crystal; symmetry; case; functional; remark; result
HfTi2O6; I4/mmm, tetragonal; -; MACE-MPA-0 (machine-learned potential); -; formation energy -3.2 eV atom⁻¹
SnSi6C7; R3m; -2.4% uniaxial strain along [0001]; DFT (PBEsol); -; volume 11 Å³/atom
tetragonal CsO2; I4/mmm, tetragonal; (001) biaxial strain, ε = -2%; r2SCAN meta-GGA; -; "average DOS within approximately ±0.2 eV of the Fermi level 2.275 states/eV per atom; average vF 0.966 10⁵ m/s; energy difference ΔE with respect to the unstrained lattice 3.704 meV atom⁻¹; average in-plane normal stress (+ tensile, − compressive) -1.344 GPa"
Bi3SbSe6; -; atomically thin sheet, uniaxially strained in-plane by +1%, normal to a shortest lattice vector; PBE0@PBE; doubtful; E_vac − E_CBM 4.6 eV
ordered VGe0.25Sn0.75; Cm, monoclinic; -; WC; -; theoretical Eg 0.0 eV
ordered In0.75Ga0.25Se; I-42m, tetragonal; -0.75% uniaxial strain parallel to [001]; r2SCAN meta-GGA; -; theoretical Eg 0.2 eV
SnGeSeTe; R3m; -; B3LYP; -; theoretical smallest direct gap 0.832 eV
LiAgCl2; Pmn21, orthorhombic; -; r2SCAN meta-GGA; -; static εr 5
ordered Ge0.625Si0.375; P3m1, trigonal; pressure: 6 GPa; r2SCAN meta-GGA; -; theoretical Eg 0.4 eV
BaSnHf2O6; Pmm2; -; DFT (PBEsol); without LO-TO splitting; highest Γ-point phonon frequency 730 cm⁻¹
ordered Cd0.5Zn0.5Te; P3m1, trigonal; (0001) biaxial strain, ε = -1%; PET-MAD-S 1.6 (machine-learned potential); -; "energy difference ΔE with respect to the unstrained lattice 1.520 meV atom⁻¹; average in-plane normal stress (+ tensile, − compressive) -0.787 GPa"
ZnAl2Se4; Aem2, orthorhombic; -; DFT (PBE); -; formation energy -0.8 eV atom⁻¹
Sn2S3Se; P3m1; at 1.5 GPa; PBE+D3(BJ); doubtful; average DOS within approximately ±0.2 eV of the Fermi level 0.358 states/eV per atom
ordered Cd0.75Zn0.25Te0.5Se0.5; Cmm2, orthorhombic; (010) biaxial strain, ε = +0.5%; Stillinger-Weber (force field); -; "energy difference ΔE with respect to the unstrained lattice 0.429 meV atom⁻¹; average in-plane normal stress (+ tensile, − compressive) 0.468 GPa"
ordered TiW0.5Mo0.5Si2; Pm, monoclinic; (001) biaxial strain, ε = +2%; DFT (PBE); -; volume 15 Å³/atom
Co2PtNi; Pmmm, orthorhombic; -; EAM (force field); without LO-TO splitting; highest Γ-point phonon frequency 289 cm⁻¹